Computed values

compound & case & method & remark & result \\
\hline
densified amorphous SiO2 & reaction Si-O + HCl → Si-Cl + H-O of one molecule with one Si-O bond, at one 1.65 Å bond picked for a low product, with the attacked Si bonded to 4 O, and the leaving O to 2 Si at an angle of 123° to the bond, in the product & r2SCAN+rVV10 & the glass is a bond-switching model & distance from the attacked Si to the leaving O 2.78 Å; distance from the attacked Si to the molecule's Cl 2.04 Å; distance from the molecule's Cl to the transferred H 2.90 Å; distance from the leaving O to the transferred H 0.97 Å \\
gaseous BMe2(Me-amd) & name: (N,N'-dimethylacetamidinato)dimethylborane & r2SCAN-D4//ωB97X-D3(BJ) & not checked against measurements; the ion is at best metastable; a dipole-bound anion wouldn't show in this basis & adiabatic electron affinity -0.56 eV \\
the gas-phase dissociative electron attachment e⁻ + LaCl3(NMe3) → LaCl2(NMe3)⁻ + Cl & - & ωB97M-V//ωB97X-D3(BJ) & not checked against measurements; a ground state's spin is unsure & thermochemical threshold energy at 0 K 5.16 eV \\
gallium arsenide & Ta at an interstitial site (Ta_i), charge +1, spin 1, about C3v symmetry, nucleus: Ta with 4 Ga at 2.52 to 2.70 Å and 6 As at 2.83 to 2.89 Å, part of the defect and with the most spin & HSE06 & transition-metal guests' couplings missed their lab check; much of the isotropic part may be the PAW potential's error; the PAW potential made test molecules' isotropic parts too large; the orbital term is left out, and may be large; the isotropic part lacks core polarization; in a test radical the isotropic part was over 25% off the all-electron value & principal ¹⁸¹Ta hyperfine value (smallest in size) -143 MHz; principal ¹⁸¹Ta hyperfine value (middle in size) -143 MHz; principal ¹⁸¹Ta hyperfine value (largest in size) -194 MHz \\